With rev-vdW-DF2, we obtain for Pb substituting for Al (site 1 of 4) in Al4BAs4Sb (space group P1) (1 in 12) a theoretical widest gap near the Fermi level of 0.232 eV and a theoretical gap between filled and empty levels of 0.000 eV.